First-principles data

When orthorhombic Fe$_3$Ga$_2$Ge$_4$ (No. 63) is calculated with HSE06, the net magnetic moment μ is 0.7 μ_B/atom.

We ran HSE06 on the (11-20) surface of PdNiCu2 (R-3m) (6.5 Å film) and found that its net magnetic moment μ is 0.2 μ_B/atom.

When a tetragonal Cr$_2$As(100) slab (No. 129) (8.7 Å film) is calculated with PBEsol (remark: doubtful), the net magnetic moment μ is 1.0 μ_B/atom.

We ran rev-vdW-DF2 on a (110)-oriented slab of Ir$_2$Co (about 9 Å thick ({100} on the underlying cubic axes)) and found that its net magnetic moment μ is 0.3 μ_B/atom.

When a tetragonal MnAuAg(110) slab (No. 107) (11.8 Å film) is calculated with r2SCAN+rVV10, the net magnetic moment μ is 1.5 μ_B/atom.

When monoclinic FeMnPtPd$_2$Ni$_3$ (No. 6) is calculated with r²SCAN, the net magnetic moment μ is 1.3 μ_B/atom.

When AgCo3IrAl3 (P4mm) is calculated with EV93, the net magnetic moment μ is 0.6 μ_B/atom.

When a tetragonal CrFeCo$_2$(100) slab (No. 119) (3.5 Å film) is calculated with r²SCAN, the net magnetic moment μ is 2.7 μ_B/atom.

When a tetragonal Zr$_2$TiGa$_2$(101) slab (No. 127) (8.3 Å film) is calculated with r²SCAN, the net magnetic moment μ is 0.4 μ_B/atom.

When a rhombohedral NaCrSe$_2$(11-20) slab (No. 160) (9.3 Å film) is calculated with r²SCAN, the net magnetic moment μ is 0.8 μ_B/atom.

We ran r²SCAN on tetragonal VNi$_5$As (No. 123) and found that its net magnetic moment μ is 0.2 μ_B/atom.

When cubic IrCoGe$_2$ (No. 225) is calculated with LDA, the net magnetic moment μ is 0.3 μ_B/atom.

We ran HISS on a hexagonal Co$_2$AgAl(11-20) slab (No. 187) (6.7 Å film) and found that its net magnetic moment μ is 1.0 μ_B/atom.

When tetragonal CoAu$_8$ (No. 139) is calculated with PBEsol (remark: not the ground state), the net magnetic moment μ is 0.2 μ_B/atom.

We ran PBEsol on a tetragonal Mn$_2$Fe$_3$Pd$_3$Ni$_2$(110) slab (No. 99) (3.8 Å film) (remark: not the ground state) and found that its net magnetic moment μ is 2.0 μ_B/atom.

We ran M05-2X on Cr2Cu2SbS6 (C2/m) and found that its net magnetic moment μ is 0.5 μ_B/atom.

We ran HSE06 on the (11-20) surface of NaFeH3 (P63/mmc) (10.0 Å film) (remark: doubtful: the run may have ended in a false, metastable or unconverged electronic or spin state) and found that its net magnetic moment μ is 0.4 μ_B/atom.

We ran TM on orthorhombic ThCrS$_3$ (No. 62) (remark: not the ground state) and found that its net magnetic moment μ is 0.4 μ_B/atom.

We ran GAM on MoSi3C4 (Fmm2) and found that its net magnetic moment μ is 0.2 μ_B/atom.

We ran LDA on cubic ScTiCo$_2$ (No. 225) and found that its net magnetic moment μ is 0.0 μ_B/atom.

When the (11-20) surface of Co3PdNi2 (P-6m2) (7.6 Å film) is calculated with PBEsol, the net magnetic moment μ is 1.2 μ_B/atom.

When a monoclinic Ba$_2$CoN$_2$(010) slab (No. 12) (11.2 Å film) is calculated with HSE06 (remark: doubtful: the cells may be in different spin or electronic states, so their differences needn't come from the stated change), the net magnetic moment μ is 0.4 μ_B/atom.

When tetragonal MnNi$_3$ (No. 139) is calculated with LDA (remark: not the ground state), the net magnetic moment μ is 0.7 μ_B/atom. Experiment gives Ni0.75Mn0.25 (Pm-3m) a saturation moment per atom of 1.02 μB (atomically ordered).

We ran r2SCAN+rVV10 on rhombohedral NiPbF$_6$ (No. 148) and found that its net magnetic moment μ is 0.2 μ_B/atom.

When the (001) surface of MnCo4Ge6 (I-42m) (4.3 Å film) is calculated with PBEsol, the net magnetic moment μ is 0.3 μ_B/atom.

We ran r²SCAN on orthorhombic FePd$_5$Cu$_6$ (No. 71) and found that its net magnetic moment μ is 0.3 μ_B/atom.

We ran rev-vdW-DF2+U on a (110) film of K2NiO2 (about 11 Å thick) and found that its net magnetic moment μ is 0.4 μ_B/atom.

When tetragonal Ni$_6$InGa (No. 123) is calculated with PBEsol, the net magnetic moment μ is 0.2 μ_B/atom.

When a tetragonal TaCo$_8$(110) slab (No. 139) (10.6 Å film) is calculated with HSE06, the net magnetic moment μ is 1.4 μ_B/atom.

We ran HSE06 on tetragonal Cu$_2$MnSiS$_4$ (No. 121) and found that its net magnetic moment μ is 0.6 μ_B/atom.

When the (101) surface of Fe5AlSi4 (P4/mmm) (10.8 Å film) is calculated with PBEsol, the net magnetic moment μ is 0.2 μ_B/atom.

When a tetragonal RhCo$_2$Al$_3$(110) slab (No. 123) (4.1 Å film) is calculated with HSEsol, the net magnetic moment μ is 0.6 μ_B/atom.